Q: What does optB86b-vdW give for ZrAu3 [P63/mmc]?
A: The electronic DOS in a window of about ±0.2 eV centered on the Fermi energy is 0.675 states/eV per atom.

Task: estimate the MS-PBEl result for MgCrBr6 [R-3].
Answer: electronic DOS in a window of about ±0.2 eV centered on the Fermi energy 0.535 states/eV per atom, DOS spin polarization near EF 86.91 % and maximum local spin moment 2.763 Bohr magnetons

Task: estimate the DFT (PBEsol) result for AlBP2 [P-4m2] (-1% uniaxial strain along [110]).
Answer: elastic strain energy 0.653 meV/atom and uniaxial stress σ (positive in tension) -1.226 GPa

Q: What does DFT-LDA give for CsHgInF6 [P312]?
A: The ΔHf is -2.35 eV atom⁻¹.

Task: estimate the DFT (PBEsol) result for CuScTe2 [I-42d].
Answer: electron band mass 1.52 m_e

Task: estimate the rVV10 result for Sn3STe5 [P3m1].
Answer: V/N 30.9 Å^3/atom

Q: What does DFT (PBEsol) give for NaCuS [P63/mmc]?
A: The minimum optical phonon frequency ω_min at the Γ point (imaginary modes negative) is 63.40 1/cm, the Tr(κL)/3 at 300 K is 3.629 W/(m K), the 300 K lattice thermal conductivity (LTC) transverse to the c axis is 4.787 W/(m K), the κL,c(300 K) is 1.313 W/(m K) and the mean phonon thermal conductivity κph at 300 K, excluding phonon-isotope scattering is 3.672 W/(m K).

Task: estimate the hybrid DFT (HSE06) result for InAlGa2O6 [Cm].
Answer: V/N 11.0 Å^3/atom